Calculated properties

1. free-standing β-Ga2O3 (001) slab (C2/m phase) with 6 cation layers, indexed with a = 12.2 Å, b = 3.0 Å, c = 5.8 Å, (2×1) slab, each surface with 4 adsorbed HF per 37 Å²: one-shot HSE06 on r2SCAN+rVV10 orbitals and geometries (remark: not checked against measurements; some molecules are loosely bound and turn easily; sensitive to the arrangement of H) change in ionisation energy from the bare film (from the bulk band edge, mean of both faces) -0.20 eV
2. Hf in place of Nb at the 180° domain wall on (11-20) in R3c LiNbO3, the Y wall, charge -1, defect at (0.5, 0.5, 0.5) of the non-polar parent's rhombohedral cell, one defect per 82 Å² of wall: PBEsol on r2SCAN+rVV10 geometries (remark: not checked against measurements; uncorrected for its images' field, which can attract the wall) binding energy to the wall (positive if they attract) 0.099 eV, size of its energy difference between the two domains 0.003 eV
3. rhodium silicide (RhSi) [Pnma], antisite silicon on the rhodium sublattice: PBEsol + dilute-defect thermodynamics (remark: not checked against measurements) effective formation energy at low temperature (stoichiometric crystal) 2.93 eV
4. near-surface outward diffusion of atomic H in the Al-terminated RuAl(100) slab, θ_H = 1.4 atoms/nm², lowest minimum 2.15–4.3 Å deep → lowest subsurface minimum ≤ 2.15 Å deep, tunneling excluded: BEEF-vdW + harmonic transition-state theory on rescaled rev-vdW-DF2 geometries and vibrations (remark: not checked against measurements) log10 of the rate constant in s⁻¹ (200 °C) 11.3, log10 of the rate constant in s⁻¹ (300 °C) 11.6, log10 of the rate constant in s⁻¹ (400 °C) 11.9